Calculated properties

crystal  symmetry  functional  remark  result
CuIn₅Te₈(110) slab  C2, No. 5  r2SCAN+rVV10  may be polar  surface energy 0.6 J/m²
Ba₂Cu(AsO₄)₂  C2/m, No. 12  r2SCAN meta-GGA  -  largest atomic moment 0.67 μB; magnetisation 0.00 T; lead of parallel spins over the best other order -14 meV per magnetic atom